Calculated properties

## S/Ni(111) with 14.4 S atoms nm⁻² adsorbed on the originally clean surface, lateral cell area of 0.62 nm²
RPBE//r²SCAN+rVV10 results
remark: a rebuilt layer, which a real surface needn't reach; its electronic state is in doubt; r2SCAN+rVV10 missed its lab check on level shifts
work function shift with respect to the unmodified surface: 0.01 eV